{"formula": "α-cristobalite SiO2(101) with 4.9 single silanols per nm²", "case": "O atom (in Cl3HMoO2; bonded to O and Mo) of the adsorbed product of the step O-MoCl4* + H2O2 → O-MoCl3(OOH)* + HCl (earlier: MoCl5 binds at O-H and loses Cl as HCl), coverage 0.61 per nm²", "xc": "PBEsol ΔSCF on r²SCAN+rVV10 geometries", "remark": "its lab check passed, but had no case like this; the product may have lower forms; less sure, as electrons probably drifted into a level that the hole pulls down", "O 1s core ionization energy (relative to the vacuum level of the surface with no adsorbate, calibrated using one experimental peak) [eV]": 539.25, "ΔE_B(O 1s) relative to the substrate line [eV]": 1.31}
{"formula": "hydroxylated m-HfO2(-111) with 2.3 terminal OH, 2.3 bridging OH and 2.3 H2O per nm²", "case": "surface O atom (bonded to 3 Hf, and to Mg of the adsorbate; 1.8 Å below the adsorbate-free surface's top heavy atom) beside the adsorbed product of the step O-H* + MgCp2 → O-Mg(C5H5)* + CpH, surface concentration Γ = 0.76 nm⁻²", "xc": "r²SCAN ΔSCF on r²SCAN+rVV10 geometries", "remark": "its lab check passed, but had no case like this; the product may have lower forms", "O 1s core ionization energy (relative to the vacuum level of the surface with no adsorbate, calibrated using one experimental peak) [eV]": 534.63, "ΔE_B(O 1s) relative to the substrate line [eV]": -0.11, "O 1s XPS shift due to initial-state effects, measured from the substrate's own peak [eV]": -0.24, "O 1s final-state shift vs. the substrate line [eV]": 0.13}
{"formula": "bare monoclinic ZrO2(-111)", "case": "O atom (bonded to Mo) of intact adsorbed MoOCl4, coverage 0.75 per nm²", "xc": "r²SCAN ΔSCF on r²SCAN+rVV10 geometries", "remark": "its lab check passed, but had no case like this; partly dissociated, with a bond stretched by over 18%", "O 1s core ionization energy (relative to the vacuum level of the surface with no adsorbate, calibrated using one experimental peak) [eV]": 536.60, "ΔE_B(O 1s) relative to the substrate line [eV]": 1.45, "O 1s XPS shift due to initial-state effects, measured from the substrate's own peak [eV]": 1.79, "O 1s final-state shift vs. the substrate line [eV]": -0.34}
{"formula": "Al2O3 (amorphous, bare surface)", "case": "surface O atom (bonded to 3 Al; 1.3 Å below the adsorbate-free surface's top heavy atom) beside intact adsorbed pyridine, surface concentration Γ = 0.90 nm⁻²", "xc": "r²SCAN ΔSCF on r²SCAN+rVV10 geometries", "remark": "one small patch, and a learned potential made the glass; a bond of the surface opens", "O 1s core ionization energy (relative to the vacuum level of the surface with no adsorbate, calibrated using one experimental peak) [eV]": 537.02, "ΔE_B(O 1s) relative to the substrate line [eV]": 0.15, "O 1s XPS shift due to initial-state effects, measured from the substrate's own peak [eV]": 0.13, "O 1s final-state shift vs. the substrate line [eV]": 0.02}
{"formula": "(0001)-oriented wurtzite-phase ZnO, surface-hydroxylated to 5.6 bridging OH groups/nm²", "case": "surface O atom (bonded to H and Zn, and to Si of the adsorbate; donating an H bond to O; 0.7 Å above the adsorbate-free surface's top heavy atom) beside intact adsorbed SiH4, surface concentration Γ = 0.92 nm⁻²", "xc": "HSE06 ΔSCF on r²SCAN+rVV10 geometries", "remark": "its lab check passed, but had no case like this; the slab has an unscreened polarization field; the slab's own field lowers the top's lines by roughly 0.2 eV against the substrate's; at best metastable, as a reacted form is lower; a bond of the surface opens", "O 1s core ionization energy (relative to the vacuum level of the surface with no adsorbate, calibrated using one experimental peak) [eV]": 535.03, "ΔE_B(O 1s) relative to the substrate line [eV]": 1.92}